AlLaO3 (Cmcm), H_i; r2SCAN with HSE06 band edges; E(+1/-1) - E_VBM 3.96 eV; E_CBM - E(+1/-1) 2.12 eV
Hf2N2S (Immm), N vacancy; DD-RSH-CAM; E(0/-1) - E_VBM 3.18 eV; E_CBM - E(0/-1) 0.35 eV; E(-1/-2) - E_VBM 3.33 eV; E_CBM - E(-1/-2) 0.19 eV; E(-2/-3) - E_VBM 3.48 eV; E_CBM - E(-2/-3) 0.04 eV
GaAlN2 (I-42d), N on Ga's site; r2SCAN with HSE06 band edges (remark: further charges may be stable); E(+2/+1) - E_VBM 0.99 eV; E_CBM - E(+2/+1) 3.24 eV; E(+1/0) - E_VBM 2.17 eV; E_CBM - E(+1/0) 2.06 eV; E(0/-1) - E_VBM 2.44 eV; E_CBM - E(0/-1) 1.79 eV
thortveitite-type O7Si2Y2, As_Si; HSE06; E(+1/-1) - E_VBM 3.93 eV; E_CBM - E(+1/-1) 2.67 eV; E(-1/-3) - E_VBM 6.02 eV; E_CBM - E(-1/-3) 0.58 eV
M-type LuO4Ta, H_i; DD-RSH-CAM; E(+1/-1) - E_VBM 4.95 eV; E_CBM - E(+1/-1) 1.99 eV
Ag4Rb2S3 (C2/m), Sr_Ag, 4i Wyckoff site with reduced coordinates (0.48, 0, 0.87); r2SCAN with HSE06 band edges; E(+1/0) - E_VBM 0.92 eV; E_CBM - E(+1/0) 0.02 eV
shcherbinaite (O5V2), Ti_V; HSE06; E(+2/+1) - E_VBM 1.35 eV; E_CBM - E(+2/+1) 1.92 eV; E(+1/-1) - E_VBM 1.66 eV; E_CBM - E(+1/-1) 1.60 eV
Ba2BiMgSb (Cmc2_1), Va_Ba, 4a (0, 0.03, 0); HSE06; E(-1/-2) - E_VBM 0.17 eV; E_CBM - E(-1/-2) 1.02 eV
FNSr2 (Fd-3m), O_N; r2SCAN with HSE06 band edges; E(+1/-1) - E_VBM 2.06 eV; E_CBM - E(+1/-1) 0.39 eV
MgO4Zn3 (Pmn2_1), Va_O, 2a (0, 0.17, 0.62); DD-RSH-CAM (remark: further charges may be stable); E(+2/0) - E_VBM 3.30 eV; E_CBM - E(+2/0) 1.59 eV
Cu2ZnSiTe2S2 (C2), S vacancy; HSE06; E(0/-1) - E_VBM 1.07 eV; E_CBM - E(0/-1) 0.71 eV; E(-1/-2) - E_VBM 1.44 eV; E_CBM - E(-1/-2) 0.34 eV
magnesite (MgCO3) (R-3c), Sc on Mg's site; DD-RSH-CAM; E(+1/0) - E_VBM 7.69 eV; E_CBM - E(+1/0) 2.46 eV; E(0/-1) - E_VBM 8.11 eV; E_CBM - E(0/-1) 2.03 eV; E(-1/-2) - E_VBM 8.97 eV; E_CBM - E(-1/-2) 1.18 eV
S5Sr2TiZn (Cmc2_1), Va_Ti; HSE06 (remark: By its imaginary polar vibration the perfect crystal would distort at 0 K, and these numbers are for the undistorted form); E(-2/-4) - E_VBM 1.13 eV; E_CBM - E(-2/-4) 0.15 eV
GaInO4Zn (P2/m), (N_O + Al_Zn) complex, atomically ordered alloy; HSE06; E(+1/0) - E_VBM 1.33 eV; E_CBM - E(+1/0) 1.65 eV
wurtzite AlN (P6_3mc), (Li_Al + Ge_Al) complex; PBE0 (remark: at or just beyond a band edge in HSE06); E(-1/-3) - E_VBM 6.04 eV; E_CBM - E(-1/-3) 0.28 eV
SrY2O4 (Cmcm), interstitial H; HSE06; E(+1/-1) - E_VBM 4.04 eV; E_CBM - E(+1/-1) 0.66 eV